Simulation summary

AMSET without the carriers' screening of phonons (r²SCAN's bands fitted to HSE06's, with spin-orbit coupling) gives GaInN2 (space group No. 122) a share of polar phonons in the pure crystal's scattering of holes at 900 K of 93 %, a ratio of the best axis's peak power factor with holes at 900 K by AMSET to the worst axis's at that doping of 1.1, a peak power factor with holes at 900 K by AMSET along the best axis of 29.5 μW/(cm K²), a conductivity with 10¹⁹ holes per cm³ at 900 K by AMSET of 10 S/cm and a mobility with 10¹⁹ holes per cm³ at 900 K by AMSET of 7 cm²/(V s).
AMSET without the carriers' screening of phonons (r²SCAN's bands fitted to HSE06's, with spin-orbit coupling) predicts that Al4GaSb5 (space group No. 44) has a share of polar phonons in the pure crystal's scattering of holes at 900 K of 83 %, a ratio of the best axis's peak power factor with holes at 900 K by AMSET to the worst axis's at that doping of 1.3, a peak power factor with holes at 900 K by AMSET along the best axis of 46.7 μW/(cm K²), a conductivity with 10¹⁹ holes per cm³ at 900 K by AMSET of 134 S/cm and a mobility with 10¹⁹ holes per cm³ at 900 K by AMSET of 83 cm²/(V s).
AMSET without the carriers' screening of phonons (r²SCAN's bands fitted to HSE06's, with spin-orbit coupling) gives Ba3P4Sn2 (space group No. 14) a share of polar phonons in the pure crystal's scattering of holes at 900 K of 96 %, a ratio of the best axis's peak power factor with holes at 900 K by AMSET to the worst axis's at that doping of 3.0, a peak power factor with holes at 900 K by AMSET along the best axis of 5.2 μW/(cm K²), a conductivity with 10¹⁹ holes per cm³ at 900 K by AMSET of 2 S/cm and a mobility with 10¹⁹ holes per cm³ at 900 K by AMSET of 1 cm²/(V s).
AMSET without the carriers' screening of phonons (r²SCAN's bands fitted to HSE06's, with spin-orbit coupling) predicts that BaCu2GeSe4 (space group No. 152) has a share of polar phonons in the pure crystal's scattering of holes at 900 K of 99 %, a ratio of the best axis's peak power factor with holes at 900 K by AMSET to the worst axis's at that doping of 2.8, a peak power factor with holes at 900 K by AMSET along the best axis of 7.8 μW/(cm K²), a conductivity with 10¹⁹ holes per cm³ at 900 K by AMSET of 10 S/cm and a mobility with 10¹⁹ holes per cm³ at 900 K by AMSET of 6 cm²/(V s).
AMSET without the carriers' screening of phonons (r²SCAN's bands fitted to HSE06's, with spin-orbit coupling) gives Cd5STe4 (space group No. 160) a share of polar phonons in the pure crystal's scattering of holes at 900 K of 91 %, a ratio of the best axis's peak power factor with holes at 900 K by AMSET to the worst axis's at that doping of 6.6, a peak power factor with holes at 900 K by AMSET along the best axis of 11.2 μW/(cm K²), a conductivity with 10¹⁹ holes per cm³ at 900 K by AMSET of 20 S/cm and a mobility with 10¹⁹ holes per cm³ at 900 K by AMSET of 12 cm²/(V s).
AMSET without the carriers' screening of phonons (r²SCAN's bands fitted to HSE06's, with spin-orbit coupling) gives antiperovskite Mg3NSb a share of polar phonons in the pure crystal's scattering of holes at 900 K of 98 %, a ratio of the best axis's peak power factor with holes at 900 K by AMSET to the worst axis's at that doping of 1.0, a peak power factor with holes at 900 K by AMSET along the best axis of 12.7 μW/(cm K²), a conductivity with 10¹⁹ holes per cm³ at 900 K by AMSET of 31 S/cm and a mobility with 10¹⁹ holes per cm³ at 900 K by AMSET of 19 cm²/(V s).
AMSET without the carriers' screening of phonons (r²SCAN's bands fitted to HSE06's, with spin-orbit coupling) predicts that O5Sc2Ti (space group No. 36) has a share of polar phonons in the pure crystal's scattering of holes at 900 K of 98 %, a ratio of the best axis's peak power factor with holes at 900 K by AMSET to the worst axis's at that doping of 1.8, a peak power factor with holes at 900 K by AMSET along the best axis of 4.0 μW/(cm K²), a conductivity with 10¹⁹ holes per cm³ at 900 K by AMSET of 1 S/cm and a mobility with 10¹⁹ holes per cm³ at 900 K by AMSET of 1 cm²/(V s).
AMSET without the carriers' screening of phonons (r²SCAN's bands fitted to HSE06's, with spin-orbit coupling) gives CaMg5Sb4 (space group No. 164) a share of polar phonons in the pure crystal's scattering of holes at 900 K of 96 %, a ratio of the best axis's peak power factor with holes at 900 K by AMSET to the worst axis's at that doping of 2.8, a peak power factor with holes at 900 K by AMSET along the best axis of 8.7 μW/(cm K²), a conductivity with 10¹⁹ holes per cm³ at 900 K by AMSET of 27 S/cm and a mobility with 10¹⁹ holes per cm³ at 900 K by AMSET of 16 cm²/(V s).
AMSET without the carriers' screening of phonons (r²SCAN's bands fitted to HSE06's, with spin-orbit coupling) gives BiSe2 (space group No. 12) a share of polar phonons in the pure crystal's scattering of holes at 900 K of 94 %, a ratio of the best axis's peak power factor with holes at 900 K by AMSET to the worst axis's at that doping of 10.2, a peak power factor with holes at 900 K by AMSET along the best axis of 28.7 μW/(cm K²), a conductivity with 10¹⁹ holes per cm³ at 900 K by AMSET of 27 S/cm and a mobility with 10¹⁹ holes per cm³ at 900 K by AMSET of 16 cm²/(V s).
AMSET without the carriers' screening of phonons (r²SCAN's bands fitted to HSE06's, with spin-orbit coupling) gives SeTeZn2 (space group No. 122) a share of polar phonons in the pure crystal's scattering of holes at 900 K of 93 %, a ratio of the best axis's peak power factor with holes at 900 K by AMSET to the worst axis's at that doping of 1.1, a peak power factor with holes at 900 K by AMSET along the best axis of 16.4 μW/(cm K²), a conductivity with 10¹⁹ holes per cm³ at 900 K by AMSET of 18 S/cm and a mobility with 10¹⁹ holes per cm³ at 900 K by AMSET of 11 cm²/(V s).
AMSET without the carriers' screening of phonons (r²SCAN's bands fitted to HSE06's, with spin-orbit coupling) predicts that TlBSe3 (space group Cc) has a share of polar phonons in the pure crystal's scattering of holes at 900 K of 98 %, a ratio of the best axis's peak power factor with holes at 900 K by AMSET to the worst axis's at that doping of 2.1, a peak power factor with holes at 900 K by AMSET along the best axis of 4.1 μW/(cm K²), a conductivity with 10¹⁹ holes per cm³ at 900 K by AMSET of 3 S/cm and a mobility with 10¹⁹ holes per cm³ at 900 K by AMSET of 2 cm²/(V s).
AMSET without the carriers' screening of phonons (r²SCAN's bands fitted to HSE06's, with spin-orbit coupling) gives wolframite-type MgO4W (space group No. 13) a share of polar phonons in the pure crystal's scattering of holes at 900 K of 97 %, a ratio of the best axis's peak power factor with holes at 900 K by AMSET to the worst axis's at that doping of 2.1, a peak power factor with holes at 900 K by AMSET along the best axis of 3.7 μW/(cm K²), a conductivity with 10¹⁹ holes per cm³ at 900 K by AMSET of 0.00 S/cm and a mobility with 10¹⁹ holes per cm³ at 900 K by AMSET of 0.0 cm²/(V s).
AMSET without the carriers' screening of phonons (r²SCAN's bands fitted to HSE06's, with spin-orbit coupling) predicts that Mg3N4W (space group No. 31) has a share of polar phonons in the pure crystal's scattering of holes at 900 K of 79 %, a ratio of the best axis's peak power factor with holes at 900 K by AMSET to the worst axis's at that doping of 3.5, a peak power factor with holes at 900 K by AMSET along the best axis of 8.1 μW/(cm K²), a conductivity with 10¹⁹ holes per cm³ at 900 K by AMSET of 1 S/cm and a mobility with 10¹⁹ holes per cm³ at 900 K by AMSET of 1 cm²/(V s).
AMSET without the carriers' screening of phonons (r²SCAN's bands fitted to HSE06's, with spin-orbit coupling) gives LiSbSr (space group No. 62) a share of polar phonons in the pure crystal's scattering of holes at 900 K of 98 %, a ratio of the best axis's peak power factor with holes at 900 K by AMSET to the worst axis's at that doping of 1.2, a peak power factor with holes at 900 K by AMSET along the best axis of 7.1 μW/(cm K²), a conductivity with 10¹⁹ holes per cm³ at 900 K by AMSET of 26 S/cm and a mobility with 10¹⁹ holes per cm³ at 900 K by AMSET of 16 cm²/(V s).
AMSET without the carriers' screening of phonons (r²SCAN's bands fitted to HSE06's, with spin-orbit coupling) gives As4In2MgSn (space group No. 121) a share of polar phonons in the pure crystal's scattering of holes at 900 K of 87 %, a ratio of the best axis's peak power factor with holes at 900 K by AMSET to the worst axis's at that doping of 1.0, a peak power factor with holes at 900 K by AMSET along the best axis of 37.7 μW/(cm K²), a conductivity with 10¹⁹ holes per cm³ at 900 K by AMSET of 46 S/cm and a mobility with 10¹⁹ holes per cm³ at 900 K by AMSET of 29 cm²/(V s).
AMSET without the carriers' screening of phonons (r²SCAN's bands fitted to HSE06's, with spin-orbit coupling) gives Ba4O6Pd (space group No. 167) a share of polar phonons in the pure crystal's scattering of holes at 900 K of 100 %, a ratio of the best axis's peak power factor with holes at 900 K by AMSET to the worst axis's at that doping of 3.2, a peak power factor with holes at 900 K by AMSET along the best axis of 2.4 μW/(cm K²), a conductivity with 10¹⁹ holes per cm³ at 900 K by AMSET of 1 S/cm and a mobility with 10¹⁹ holes per cm³ at 900 K by AMSET of 1 cm²/(V s).